Computed values

compound	space group	case	method	remark	avg. Fermi velocity v<sub>F</sub> [10⁵ m/s]
TaZnGa2	P4/mmm	-	WC	doubtful	6.101
hexagonal hafnium mononitride (HfN)	P6<sub>3</sub>/mmc, No. 194	uniaxial strain ∥ [0001]: -2.25%, transverse dimensions constant	DFT-HSE06	doubtful	8.400
orthorhombic PdNiAuIn	Pmmm, No. 47	-	DFT-HSE06	doubtful	7.075
TiRh	P4/mmm	+3% uniaxial strain along [001], other dimensions held	rSCAN	-	3.561
tetragonal Ag<sub>2</sub>NiAu	P4/mmm, No. 123	at 3 gigapascals	DFT-HSE06	-	7.179
orthorhombic PbCdTe<sub>2</sub>	Amm2, No. 38	-	MS-PBEl	doubtful	3.805
cubic ordered W<sub>0.5</sub>Mo<sub>0.5</sub>	Fd-3m, No. 227	-	rev-vdW-DF2	doubtful	4.796
Cu3Au-type PtCu<sub>3</sub>	-	-	DFT-HSE06	doubtful	8.217